Compound	Space group	System	Theory	Remark	Result
monoclinic W3MoS6Te2	Pm	-	r2SCAN+D3(BJ)	-	direction-averaged hole mass mh (harmonic mean) 0.860 mₑ
monoclinic SnPtS2Se2	Pm	two-dimensional (2D) nanosheet, 2 layers	LDA	-	direction-averaged hole mass mh (harmonic mean) 0.468 mₑ
trigonal CdSn2Cl6	P-31m	-	LDA (VWN)	-	direction-averaged hole mass mh (harmonic mean) 0.670 mₑ
monoclinic Hf3ZrSSe7	Cm	two-dimensional (2D) nanosheet, 2 layers	PBE	-	direction-averaged hole mass mh (harmonic mean) 0.188 mₑ
monoclinic Al2In2GaP5	Pm	-	r2SCAN+D3(BJ)-ATM	-	direction-averaged hole mass mh (harmonic mean) 0.268 mₑ
cubic CsRbScTlCl6	F-43m	-	LDA	-	direction-averaged hole mass mh (harmonic mean) 0.585 mₑ; ω_max(Γ) of the simulation cell 314.6 cm^-1
orthorhombic Cd3ZnTe2Se2	Cmm2	-	GLLB-SC	-	direction-averaged hole mass mh (harmonic mean) 0.228 mₑ
monoclinic In2Ga4AsP5	Cm	-	r2SCAN	-	direction-averaged hole mass mh (harmonic mean) 0.199 mₑ; InGa2P3–InGa2As3 mixing energy (Cm endmembers as reference) 4.382 meV per atom
monoclinic Mg4S3Te	Pm	-	PBE+D3	doubtful	direction-averaged hole mass mh (harmonic mean) 0.695 mₑ
rhombohedral InGaAl2O6	R3	-	PBEsol	doubtful	direction-averaged hole mass mh (harmonic mean) 1.903 mₑ
rhombohedral Na2HfWO6	R-3	-	PBE	doubtful	direction-averaged hole mass mh (harmonic mean) 4.610 mₑ
In3GaSe4	P3m1	-	PBE+D3(BJ)	-	direction-averaged hole mass mh (harmonic mean) 0.130 mₑ
orthorhombic SrPbHfTiO6	Pmm2	-	PBEsol	-	direction-averaged hole mass mh (harmonic mean) 0.539 mₑ; ω_max(Γ) of the simulation cell 799.8 cm^-1
monoclinic Zr2SnGeO8	P2/m	-	WC	-	direction-averaged hole mass mh (harmonic mean) 1.796 mₑ
tetragonal lithium thiogallate	I-42d	-	MS2	-	direction-averaged hole mass mh (harmonic mean) 0.614 mₑ
monoclinic SnGeSi4O12	C2	-	PBE	-	direction-averaged hole mass mh (harmonic mean) 3.323 mₑ; SnSi2O6–GeSi2O6 mixing energy (C2/c endmembers as reference) 7.492 meV per atom
Mo4S6TeSe	-	sheet	PBEsol	doubtful	direction-averaged hole mass mh (harmonic mean) 0.642 mₑ
orthorhombic Ca2Ti2O5S	Amm2	-	PW91	-	direction-averaged hole mass mh (harmonic mean) 0.929 mₑ
monoclinic GaAlB4As6	Cm	-	PBE	-	direction-averaged hole mass mh (harmonic mean) 0.248 mₑ; GaAl5As6–GaB5As6 mixing energy (Cm endmembers as reference) 59.76 meV per atom
monoclinic ZrGe2Si3N8	C2/m	-	AM05	doubtful	direction-averaged hole mass mh (harmonic mean) 0.888 mₑ
monoclinic HfSSe	C2/m	two-dimensional (2D) nanosheet, 2 layers	GLLB-SC	-	direction-averaged hole mass mh (harmonic mean) 0.227 mₑ
monoclinic SnSiO4	C2	-	PBE	doubtful	direction-averaged hole mass mh (harmonic mean) 2.091 mₑ
rhombohedral MoSeTe	R3m	two-dimensional (2D) nanosheet, 1 layer	LDA	-	direction-averaged hole mass mh (harmonic mean) 0.843 mₑ
tetragonal Sc2AsPO8	I-4m2	-	PBE	doubtful	direction-averaged hole mass mh (harmonic mean) 3.574 mₑ